Simulation summary

- In5AlN2As4 [P3m1]: MS0 average DOS within approximately ±0.4 eV of the Fermi level 0.081 states/eV per atom
- rhombohedral MoB2, In_Mo, 25% In: r2SCAN-L average DOS within approximately ±0.4 eV of the Fermi level 0.281 states/eV per atom
- β1-Ni3Si, In_Ni, 1 in 24: PBEsol average DOS within approximately ±0.4 eV of the Fermi level 0.502 states/eV per atom
- intermetallic Ca3Pt4Ga4 [I-42m, No. 121]: LDA average DOS within approximately ±0.4 eV of the Fermi level 0.340 states/eV per atom
- α′-CoFe, Cu_Fe, 1 in 16: r2SCAN+rVV10 average DOS within approximately ±0.4 eV of the Fermi level 0.332 states/eV per atom, spin polarization near EF -16.20 %, total spin moment ms of the cell 72.19 μB, maximum spin magnetic moment on a single atom 3.059 μB
- ScNi3B2 [Imma]: SOGGA11 average DOS within approximately ±0.4 eV of the Fermi level 0.543 states/eV per atom
- Hf2Zr2NbS10 (hafnium zirconium niobium sulfide) [P-3m1, No. 164], V_S^0 (site 3 of 5), 45-atom cell: rVV10 average DOS within approximately ±0.4 eV of the Fermi level 0.398 states/eV per atom
- SrNi4O8 (strontium nickel oxide) [R-3m, No. 166]: LDA+U average DOS within approximately ±0.4 eV of the Fermi level 0.302 states/eV per atom, spin polarization near EF 13.85 %, maximum spin magnetic moment on a single atom 1.721 μB
- LiIrPb2O6 (lithium iridium lead oxide) [R3, No. 146], Ga_Pb (site 2 of 2), 1 in 8: r2SCAN+SOC average DOS within approximately ±0.4 eV of the Fermi level 0.336 states/eV per atom
- Sc6RuP2 (scandium ruthenium phosphide) [P31m, No. 157], V_Sc^0 (12-fold site), 27-atom cell: PBEsol average DOS within approximately ±0.4 eV of the Fermi level 0.945 states/eV per atom
- intermetallic SrCa2Zn5Ga4 [C2, No. 5]: HSE06 average DOS within approximately ±0.4 eV of the Fermi level 0.305 states/eV per atom, energy of mixing ΔE_mix (reference states: SrCa2Zn9 and SrCa2Ga9, both in space group R-3m) -44.25 meV atom⁻¹
- TiW2NbO8 (titanium tungsten niobium oxide) [Pmm2, No. 25], Pd_W (site 2 of 2), 1 in 4: PBEsol (remark: doubtful: the average over energy may be far from the value at the Fermi level itself, and can even change the other way) average DOS within approximately ±0.4 eV of the Fermi level 0.409 states/eV per atom
- intermetallic TiTaCr4 [F-43m, No. 216]: WC average DOS within approximately ±0.4 eV of the Fermi level 0.790 states/eV per atom
- intermetallic TmNi4In [F-43m, No. 216]: PBEsol average DOS within approximately ±0.4 eV of the Fermi level 1.865 states/eV per atom, spin polarization near EF -59.42 %, maximum spin magnetic moment on a single atom 1.456 μB
- intermetallic V6PtNi [Pm-3, No. 200], Li_Ni, 1 in 4: r2SCAN+SOC average DOS within approximately ±0.4 eV of the Fermi level 1.122 states/eV per atom
- Nb2AsP [Imm2, No. 44]: r2SCAN average DOS within approximately ±0.4 eV of the Fermi level 0.238 states/eV per atom
- W3MoGe2Si6 [C2/m, No. 12], V_Si^0 (next to 3 Ge, 2 Si and 5 W), 36-atom cell: PBEsol average DOS within approximately ±0.4 eV of the Fermi level 0.304 states/eV per atom
- TaW2S5Se [Cm, No. 8]: HSE06+D3(BJ) average DOS within approximately ±0.4 eV of the Fermi level 0.286 states/eV per atom, GH 54.73 GPa, Young's modulus (Voigt–Reuss–Hill average) 131.5 GPa, VRH Poisson's ratio 0.201
- intermetallic ScRu2RhGa4 [R-3m, No. 166], Al_Ga (next to 6 Ga, 3 Rh, 4 Ru and 1 Sc), 1 in 16: HSE06 average DOS within approximately ±0.4 eV of the Fermi level 0.227 states/eV per atom
- NbIr [P4/mmm]: HSE06 average DOS within approximately ±0.4 eV of the Fermi level 0.656 states/eV per atom
- intermetallic Mo3Cu4Al4 [Cm, No. 8], Al_Mo^0 (site 3 of 3), 33-atom cell: SG4 average DOS within approximately ±0.4 eV of the Fermi level 0.576 states/eV per atom
- H-phase Ti2AlN, Ag_Al, 12.5% Ag: r2SCAN average DOS within approximately ±0.4 eV of the Fermi level 0.442 states/eV per atom
- intermetallic Ba3Mg4Au4 [Immm, No. 71], B_i^0, 33-atom cell: r2SCAN average DOS within approximately ±0.4 eV of the Fermi level 0.537 states/eV per atom
- Hf2Zr5C7 (hafnium zirconium carbide) [R-3m, No. 166], V_Hf^0, 42-atom cell: HSE06 average DOS within approximately ±0.4 eV of the Fermi level 0.214 states/eV per atom
- Ba5CaSi12 (barium calcium silicide) [C2/m, No. 12], far pair: HSE06 average DOS within approximately ±0.4 eV of the Fermi level 0.451 states/eV per atom
- intermetallic Sr2Ca6IrPd [Fm-3m, No. 225], N_i^0, 40-atom cell: PBEsol average DOS within approximately ±0.4 eV of the Fermi level 0.696 states/eV per atom
- Zr4SiC2 [P21/m]: SOGGA average DOS within approximately ±0.4 eV of the Fermi level 0.500 states/eV per atom
- Y2Sc5N7 (yttrium scandium nitride) [Immm, No. 71], Pb_Y, 1 in 4: PBEsol average DOS within approximately ±0.4 eV of the Fermi level 0.141 states/eV per atom
- La2Cu2O5 (lanthanum copper oxide) [Pbam, No. 55], Nb_La, 1 in 8: PBEsol average DOS within approximately ±0.4 eV of the Fermi level 0.230 states/eV per atom
- Y2AuZn5 [P21/m], neutral Zn vacancy (5-fold site), 32-atom cell: r2SCAN+SOC average DOS within approximately ±0.4 eV of the Fermi level 0.511 states/eV per atom
- AgSn5Sb4 (silver tin antimonide) [Fmmm, No. 69], In_Sn (next to 1 Ag and 5 Sb), 1 in 15: LDA average DOS within approximately ±0.4 eV of the Fermi level 0.486 states/eV per atom
- intermetallic Fe2Co2PtNi3 [Pmm2, No. 25], V_Pt^0, 32-atom cell: r2SCAN average DOS within approximately ±0.4 eV of the Fermi level 0.642 states/eV per atom, spin polarization near EF -58.48 %, total spin moment ms of the cell 48.42 μB, maximum spin magnetic moment on a single atom 3.258 μB